First-principles data

compound & symmetry & case & functional & remark & substitutional energy [eV] \\
\hline
Nb2MoCu & P4/mmm & substitutional W on the Mo site (WMo), site fraction 1/8 & r2SCAN+SOC & doubtful: it includes the strain energy of another functional's geometry & 0.28 \\
H4CuBO4Cl & P4/n & substitutional Al on the B site (AlB), site fraction 1/4 & HSE06 & doubtful: it includes the strain energy of another functional's geometry & -1.09 \\
Ti6ZnBi & Pm-3 & substitutional Ge on the Bi site (GeBi), site fraction 1/4 & OFR2 & doubtful: it includes the strain energy of another functional's geometry & -1.36 \\
TiSnS2Se2 & P-3m1 & substitutional Nb on the Ti site (NbTi), site fraction 1/4 & r2SCAN+D3(BJ) & - & 1.05 \\
In5AlP4Sb2 & P1 & Ge substituting for In (site 1 of 5), 1 in 20 & PBEsol & doubtful & 0.45 \\
YSc4InN6 & P3m1 & Zr substituting for Sc (site 3 of 4), 1 in 12 & PBEsol & - & -0.39 \\
Rb2ZnAsH & P21/m & substitutional Ga on the Zn site (GaZn), site fraction 1/6 & HSE06 & - & 0.61 \\
WC-type NbN & P-6m2 & Cu substituting for Nb, 1 in 18 & PBEsol & - & 3.91 \\
TiSnS4 & Pnc2 & substitutional Al on the Sn site (AlSn), site fraction 1/4 & r²SCAN & - & -1.26 \\
Sr3Ti2RuO9 & P-3m1 & substitutional Rb on the Sr site (RbSr) (site 2 of 2), site fraction 1/6 & r²SCAN & - & 3.77 \\
Al8C3N4 & R-3m & substitutional Mg on the Al site (MgAl) (next to 3 C), site fraction 1/24 & LDA & doubtful: it includes the strain energy of another functional's geometry & 3.42 \\
Ba2PtInO6 & Fm-3m & substitutional N on the O site (NO), site fraction 1/24 & MACE-MPA-0 (machine-learned potential) & - & 3.96 \\
Ti6TaSiC4 & P-6m2 & substitutional Sc on the Ta site (ScTa), site fraction 1/4 & r2SCAN+SOC & - & -0.07 \\
Pt3Ni3Ge2Si4 & Pmm2 & substitutional As on the Si site (AsSi) (site 3 of 4), site fraction 1/16 & optB88-vdW & doubtful: it includes the strain energy of another functional's geometry & 0.76 \\
Pd2P & P31m & Cu substituting for Pd (11-fold site), 1 in 18 & SevenNet-l3i5 (machine-learned potential) & - & 0.46 \\
Mg2PtSn & P4/mmm & Cu substituting for Pt, 1 in 8 & revTPSS & doubtful: it includes the strain energy of another functional's geometry & 1.52 \\
Rb2Mn3O4 & P-1 & substitutional Al on the Mn site (AlMn) (site 2 of 2), site fraction 1/12 & r2SCAN+rVV10 & not the ground state & -2.40 \\
NiAl3 & Pnma & substitutional Hg on the Al site (HgAl) (3-fold site), site fraction 1/24 & HSE06 & - & 1.16 \\
Hf2TiNbSi8 & Pm & substitutional Sc on the Hf site (ScHf) (site 1 of 2), site fraction 1/4 & HSE06 & - & -0.19 \\
Fe3Al2Si3 & P-1 & Pd substituting for Al (13-fold site), 1 in 8 & MACE-MPA-0 (machine-learned potential) & - & 0.89 \\
FeCu3O6 & Cmmm & substitutional N on the O site (NO) (4-fold site), site fraction 1/18 & PBEsol & not the ground state; doubtful & 2.88 \\
Ti2In5 & P4/mbm & Zr substituting for Ti, 1 in 8 & r²SCAN & - & -0.37 \\
Mg3HfAu4 & P4/mmm & substitutional Li on the Mg site (LiMg) (site 1 of 2), site fraction 1/12 & r²SCAN & - & 0.17 \\
AgSn2 & I4/mmm & substitutional Ga on the Sn site (GaSn), site fraction 1/18 & PET-OMat-S (machine-learned potential) & doubtful: it relaxed to a cell whose proportions differ from the given one's by over 8% & 0.15 \\